DFT results

Q: What does r2SCAN meta-GGA give for a C_N-H_i pair in disilicon dinitride oxide [No. 36] (charge 0, C1 symmetry, atom: the defect's H, with 1 C as neighbours)?
A: The single-atom (Einstein) wavenumber (stiffest axis, with all other atoms held) is 2872 cm-1, the single-atom (Einstein) wavenumber (middle axis, with all other atoms held) is 1010 cm-1 and the single-atom (Einstein) wavenumber (softest axis, with all other atoms held) is 972 cm-1.

Task: estimate the r2SCAN meta-GGA result for a C_O-C_O pair in corundum (aluminum oxide) (charge +2, C1 symmetry, atom: the other of the defect's two C, with 1 C and 2 Al as neighbours).
Answer: single-atom (Einstein) wavenumber (stiffest axis, with all other atoms held) 1333 cm-1, single-atom (Einstein) wavenumber (middle axis, with all other atoms held) 516 cm-1 and single-atom (Einstein) wavenumber (softest axis, with all other atoms held) 365 cm-1

Task: estimate the r2SCAN meta-GGA result for a F_i-F_i pair in silicon (charge 0, C2h symmetry, atom: one of the defect's two F, with 2 Si as neighbours) (remark: further local modes may be missing).
Answer: single-atom (Einstein) wavenumber (stiffest axis, with all other atoms held) 469 cm-1, single-atom (Einstein) wavenumber (middle axis, with all other atoms held) 375 cm-1 and single-atom (Einstein) wavenumber (softest axis, with all other atoms held) 147 cm-1

Q: What does PBEsol at r2SCAN's lattice give for N on O's site next to P on Si's site in alpha-quartz SiO2 [P3221] (charge +1, C1 symmetry, atom: the defect's N, with 1 P and 1 Si as neighbours)?
A: The single-atom (Einstein) wavenumber (stiffest axis, with all other atoms held) is 994 cm-1.

Task: estimate the r2SCAN meta-GGA result for a B_Si-V_C pair in 4H-silicon carbide (4H polytype, charge -1, C1 symmetry, atom: the defect's B, with 3 C as neighbours).
Answer: single-atom (Einstein) wavenumber (stiffest axis, with all other atoms held) 755 cm-1, single-atom (Einstein) wavenumber (middle axis, with all other atoms held) 735 cm-1 and single-atom (Einstein) wavenumber (softest axis, with all other atoms held) 603 cm-1

Q: What does r2SCAN meta-GGA give for an Al_Ga-H_i pair in beta-gallium(III) oxide [No. 12] (charge +1, at a 6-fold site of Ga, Cs symmetry, atom: the defect's Al, with 6 O as neighbours)?
A: The single-atom (Einstein) wavenumber (stiffest axis, with all other atoms held) is 438 cm-1, the single-atom (Einstein) wavenumber (middle axis, with all other atoms held) is 423 cm-1 and the single-atom (Einstein) wavenumber (softest axis, with all other atoms held) is 400 cm-1.

Q: What does r2SCAN meta-GGA give for the point defect B_Hf in baddeleyite-type hafnia (charge -1, C1 symmetry, atom: the defect's B, with 3 O and 1 Hf as neighbours)?
A: The single-atom (Einstein) wavenumber (stiffest axis, with all other atoms held) is 1137 cm-1, the single-atom (Einstein) wavenumber (middle axis, with all other atoms held) is 973 cm-1 and the single-atom (Einstein) wavenumber (softest axis, with all other atoms held) is 637 cm-1.

Task: estimate the r2SCAN meta-GGA result for the point defect P_O in IGZO [No. 10] (Ga and Zn ordered in rows, charge +1, C1 but nearly Cs symmetry, atom: the defect's P, with 1 O, 1 Zn and 2 Ga as neighbours) (remark: the structure may be metastable in r2SCAN).
Answer: single-atom (Einstein) wavenumber (stiffest axis, with all other atoms held) 481 cm-1, single-atom (Einstein) wavenumber (middle axis, with all other atoms held) 441 cm-1 and single-atom (Einstein) wavenumber (softest axis, with all other atoms held) 380 cm-1

Task: estimate the r2SCAN meta-GGA result for an O_N-O_i pair in beta-silicon nitride (charge 0, Cs symmetry, atom: the defect's O with the shorter distance to its nearest Si, with 1 Si as neighbours).
Answer: single-atom (Einstein) wavenumber (stiffest axis, with all other atoms held) 745 cm-1, single-atom (Einstein) wavenumber (middle axis, with all other atoms held) 320 cm-1 and single-atom (Einstein) wavenumber (softest axis, with all other atoms held) 252 cm-1

Q: What does r2SCAN meta-GGA give for N on O's site next to P on Si's site in HfSiO4 [I41/amd] (charge -2, Cs symmetry, atom: the defect's N, with 1 P, 2 Hf and 2 O as neighbours)?
A: The single-atom (Einstein) wavenumber (stiffest axis, with all other atoms held) is 1013 cm-1, the single-atom (Einstein) wavenumber (middle axis, with all other atoms held) is 667 cm-1 and the single-atom (Einstein) wavenumber (softest axis, with all other atoms held) is 331 cm-1.

Q: What does r2SCAN meta-GGA give for a Si_Hf-V_Zr pair in ordered Hf0.5Zr0.5O2 [No. 7] (polar orthorhombic phase, Hf and Zr in alternate (001) planes, charge -4, C1 symmetry, atom: the defect's Si, with 4 O and 1 Hf as neighbours)?
A: The single-atom (Einstein) wavenumber (stiffest axis, with all other atoms held) is 744 cm-1, the single-atom (Einstein) wavenumber (middle axis, with all other atoms held) is 639 cm-1 and the single-atom (Einstein) wavenumber (softest axis, with all other atoms held) is 527 cm-1.

Task: estimate the r2SCAN meta-GGA result for the point defect H_i in indium phosphide (charge +1, C3v symmetry, atom: the defect's H, with 1 P and 1 In as neighbours) (remark: further local modes may be missing).
Answer: single-atom (Einstein) wavenumber (stiffest axis, with all other atoms held) 2325 cm-1, single-atom (Einstein) wavenumber (middle axis, with all other atoms held) 388 cm-1 and single-atom (Einstein) wavenumber (softest axis, with all other atoms held) 383 cm-1

Task: estimate the r2SCAN meta-GGA result for a S_Ge-O_i pair in germanium (at the measured lattice, charge 0, C1 symmetry, atom: the defect's S, with 3 Ge as neighbours).
Answer: single-atom (Einstein) wavenumber (stiffest axis, with all other atoms held) 333 cm-1, single-atom (Einstein) wavenumber (middle axis, with all other atoms held) 269 cm-1 and single-atom (Einstein) wavenumber (softest axis, with all other atoms held) 108 cm-1

Task: estimate the r2SCAN meta-GGA result for N on C's site next to O on C's site in C [Fd-3m] (charge +1, C3v symmetry, atom: the defect's N, with 3 C as neighbours).
Answer: single-atom (Einstein) wavenumber (stiffest axis, with all other atoms held) 980 cm-1, single-atom (Einstein) wavenumber (middle axis, with all other atoms held) 963 cm-1 and single-atom (Einstein) wavenumber (softest axis, with all other atoms held) 781 cm-1

Task: estimate the r2SCAN meta-GGA result for interstitial H next to interstitial N in wurtzite AlN [P63mc] (charge 0, C1 symmetry, atom: the defect's N, with 1 H, 1 N and 2 Al as neighbours).
Answer: single-atom (Einstein) wavenumber (stiffest axis, with all other atoms held) 955 cm-1, single-atom (Einstein) wavenumber (middle axis, with all other atoms held) 912 cm-1 and single-atom (Einstein) wavenumber (softest axis, with all other atoms held) 621 cm-1

Task: estimate the r2SCAN meta-GGA result for an Al_In-C_O pair in c-indium(III) oxide (charge +4, C1 symmetry, atom: the defect's C, with 2 O and 1 Al as neighbours) (remark: further local modes may be missing).
Answer: single-atom (Einstein) wavenumber (stiffest axis, with all other atoms held) 1162 cm-1, single-atom (Einstein) wavenumber (middle axis, with all other atoms held) 1151 cm-1 and single-atom (Einstein) wavenumber (softest axis, with all other atoms held) 428 cm-1

Task: estimate the r2SCAN meta-GGA result for a Sc_Ga-H_i pair in gallium nitride (charge -1, Cs symmetry, atom: the defect's H, with 2 Ga and 1 Sc as neighbours).
Answer: single-atom (Einstein) wavenumber (stiffest axis, with all other atoms held) 1627 cm-1, single-atom (Einstein) wavenumber (middle axis, with all other atoms held) 1348 cm-1 and single-atom (Einstein) wavenumber (softest axis, with all other atoms held) 1173 cm-1

Q: What does r2SCAN meta-GGA give for interstitial H in hexagonal La2O3 [P-3m1] (charge +1, Cs symmetry, atom: the defect's H, with 1 O and 3 La as neighbours) (remark: the structure may be metastable in r2SCAN)?
A: The single-atom (Einstein) wavenumber (stiffest axis, with all other atoms held) is 3402 cm-1, the single-atom (Einstein) wavenumber (middle axis, with all other atoms held) is 1144 cm-1 and the single-atom (Einstein) wavenumber (softest axis, with all other atoms held) is 507 cm-1.

Q: What does r2SCAN meta-GGA give for a Si_Zr-Ti_Zr pair in baddeleyite (zirconium dioxide) (charge 0, C1 symmetry, atom: the defect's Si, with 4 O and 1 Ti as neighbours) (remark: the structure may be metastable in r2SCAN)?
A: The single-atom (Einstein) wavenumber (stiffest axis, with all other atoms held) is 645 cm-1, the single-atom (Einstein) wavenumber (middle axis, with all other atoms held) is 627 cm-1 and the single-atom (Einstein) wavenumber (softest axis, with all other atoms held) is 512 cm-1.

Q: What does r2SCAN meta-GGA give for a vacancy of W next to interstitial H in 2H-WSe2 [P63/mmc] (2H polytype, at the measured lattice, charge -1, C2v symmetry, atom: the defect's H, with 2 W as neighbours) (remark: the ground state's spin is unsure; may depend on the cell's size and k-points)?
A: The single-atom (Einstein) wavenumber (stiffest axis, with all other atoms held) is 1281 cm-1, the single-atom (Einstein) wavenumber (middle axis, with all other atoms held) is 1254 cm-1 and the single-atom (Einstein) wavenumber (softest axis, with all other atoms held) is 796 cm-1.

Task: estimate the r2SCAN meta-GGA result for a V_B-H_i pair in h-boron nitride (at the measured lattice, charge -1, C2v symmetry, atom: the defect's H, with 1 N as neighbours).
Answer: single-atom (Einstein) wavenumber (stiffest axis, with all other atoms held) 3146 cm-1, single-atom (Einstein) wavenumber (middle axis, with all other atoms held) 1202 cm-1 and single-atom (Einstein) wavenumber (softest axis, with all other atoms held) 880 cm-1